Calculated properties

* bare (-111) surface of monoclinic HfO<sub>2</sub>, F atom (bonded to C; F-C 1.37 Å) of intact adsorbed hexafluorobutadiene, coverage 0.76 per nm²: r2SCAN+rVV10 (remark: at best metastable, as a reacted form is lower) height h above the top non-H atom of the adsorbate-free slab 1.7 Å